Simulation summary

Formula; Symmetry; Method; net magnetic moment μ [μB per atom]
Na4GaVN4; C2; DFT (r2SCAN); 0.0